Task: estimate the r²SCAN+rVV10 with HSE06 band edges result for trigonal BaSb2O6(10-11) covered by cubic MgIn2S4(100), fit 2.
Answer: valence offset (film less substrate) 2.42 eV and conduction offset (film less substrate) 0.286 eV

Task: estimate the r²SCAN+rVV10 with HSE06 band edges result for cubic Ge(100) covered by rhombohedral Al4C3(0001).
Answer: valence offset (film less substrate) -1.35 eV and conduction offset (film less substrate) 0.119 eV

Q: What does r²SCAN+rVV10 with HSE06 band edges give for monoclinic BiVO4(110) covered by hexagonal AlN(10-10), fit 3?
A: The valence offset (film less substrate) is 0.330 eV and the conduction offset (film less substrate) is 2.84 eV.

Task: estimate the r²SCAN+rVV10 with HSE06 band edges result for tetragonal Ba2SnO4(001) covered by cubic SnTe(100).
Answer: valence offset (film less substrate) 2.36 eV and conduction offset (film less substrate) -1.80 eV

Q: What does r²SCAN+rVV10 with HSE06 band edges give for orthorhombic ScAlO3(100) covered by cubic BaSnO3(110)?
A: The valence offset (film less substrate) is 0.436 eV and the conduction offset (film less substrate) is -3.51 eV.

Q: What does r²SCAN+rVV10 with HSE06 band edges give for Pm-3m Ca3BiN(100) on Fm-3m CaTe(100)?
A: The valence offset (film less substrate) is 1.27 eV and the conduction offset (film less substrate) is -0.0492 eV.

Q: What does r²SCAN+rVV10 with HSE06 band edges give for cubic Tm2O3(110) covered by cubic ZrOS(110) (remark: 4f levels left out)?
A: The valence offset (film less substrate) is 1.63 eV and the conduction offset (film less substrate) is -0.532 eV.

Q: What does r²SCAN+rVV10 with HSE06 band edges give for tetragonal BiOI(001) covered by tetragonal CaHCl(001), fit 2?
A: The valence offset (film less substrate) is -0.191 eV and the conduction offset (film less substrate) is 2.72 eV.

Task: estimate the r²SCAN+rVV10 with HSE06 band edges result for F-43m GaSb(110) on Fddd Sc2Se3(001).
Answer: valence offset (film less substrate) 1.00 eV and conduction offset (film less substrate) 0.369 eV

Task: estimate the r²SCAN+rVV10 with HSE06 band edges result for 6H SiC(0001)B covered by rhombohedral RbDyO2(0001) (remark: 4f levels left out).
Answer: valence offset (film less substrate) 0.623 eV and conduction offset (film less substrate) 2.74 eV

Q: What does r²SCAN+rVV10 with HSE06 band edges give for Pbcm CaNb2O4(011) on P3221 SiO2(01-11)?
A: The valence offset (film less substrate) is 5.33 eV and the conduction offset (film less substrate) is -0.443 eV.

Q: What does r²SCAN+rVV10 with HSE06 band edges give for Cmcm Al2TiO5(010) on Fd-3m Ge(110)?
A: The valence offset (film less substrate) is -3.85 eV and the conduction offset (film less substrate) is 0.197 eV.

Q: What does r²SCAN+rVV10 with HSE06 band edges give for trigonal CaZn2P2(0001) covered by orthorhombic Bi2O2S(021)?
A: The valence offset (film less substrate) is -1.26 eV and the conduction offset (film less substrate) is -1.42 eV.

Q: What does r²SCAN+rVV10 with HSE06 band edges give for cubic BaSnO3(110) covered by monoclinic As2S3(010)?
A: The valence offset (film less substrate) is 1.47 eV and the conduction offset (film less substrate) is 1.59 eV.

Task: estimate the r²SCAN+rVV10 with HSE06 band edges result for rhombohedral IrF3(0001) covered by rhombohedral InF3(0001).
Answer: valence offset (film less substrate) -4.20 eV and conduction offset (film less substrate) -0.992 eV

Q: What does r²SCAN+rVV10 with HSE06 band edges give for Fm-3m Cs2ZrCl6(111) on Fm-3m ZrO2(111)?
A: The valence offset (film less substrate) is -0.471 eV and the conduction offset (film less substrate) is -0.543 eV.

Q: What does r²SCAN+rVV10 with HSE06 band edges give for monoclinic Y2MoO6(100) covered by cubic KI(100)?
A: The valence offset (film less substrate) is 0.273 eV and the conduction offset (film less substrate) is 1.65 eV.

Q: What does r²SCAN+rVV10 with HSE06 band edges give for hexagonal MoTe2(0001) covered by InSe(0001) [P-6m2]?
A: The valence offset (film less substrate) is -0.455 eV and the conduction offset (film less substrate) is -0.562 eV.

Task: estimate the r²SCAN+rVV10 with HSE06 band edges result for monoclinic MgV2O6(001) covered by tetragonal HfO2(101), fit 2.
Answer: valence offset (film less substrate) 0.232 eV and conduction offset (film less substrate) 2.56 eV

Q: What does r²SCAN+rVV10 with HSE06 band edges give for orthorhombic SrSnO3(010) covered by orthorhombic InGaN2(100) [wurtzite (11-20)]?
A: The valence offset (film less substrate) is 1.99 eV and the conduction offset (film less substrate) is 0.0121 eV.

Q: What does r²SCAN+rVV10 with HSE06 band edges give for rhombohedral CrCl3(0001) covered by trigonal TiS2(0001)?
A: The valence offset (film less substrate) is 2.16 eV and the conduction offset (film less substrate) is -1.13 eV.

Q: What does r²SCAN+rVV10 with HSE06 band edges give for tetragonal MnF2(100) covered by cubic ZnSe(110)?
A: The valence offset (film less substrate) is 1.14 eV and the conduction offset (film less substrate) is -1.33 eV.

Task: estimate the r²SCAN+rVV10 with HSE06 band edges result for cubic PbF2(110) covered by cubic Cs2PtCl6(110), fit 2.
Answer: valence offset (film less substrate) -0.494 eV and conduction offset (film less substrate) -2.77 eV

Task: estimate the r²SCAN+rVV10 with HSE06 band edges result for F-43m ZnSe(110) on P63/mmc AgCoO2(10-10).
Answer: valence offset (film less substrate) 0.443 eV and conduction offset (film less substrate) -0.0108 eV